First-principles data

| Formula | Case | Method | Remark | Ge 3d5/2 binding energy (referenced to the vacuum level of the adsorbate-free surface, calibrated to one measured line) [eV] | Binding energy offset of the germanium 3d5/2 photoemission peak from the substrate's own peak [eV] |
|---|---|---|---|---|---|
| clean Ge(100)-p(2×2) with buckled dimers | surface Ge atom (bonded to 3 Ge, and to W of the adsorbate; 0.2 Å below the adsorbate-free surface's top heavy atom) beside reacted W(CO)6 (split into C5O5W (on Ge) and CO (on Ge)), surface coverage 0.78 nm⁻² | PBEsol ΔSCF on r2SCAN+rVV10 geometries | its lab check passed, but had no case like this; a 3p hole stands in for the 3d one; other products may be lower | 33.81 | -0.01 |